| formula | space group | theory | E_form [eV per atom] |
|---|---|---|---|
| Pb2HgS2Cl2 | C2/m | r2SCAN meta-GGA | -0.80 |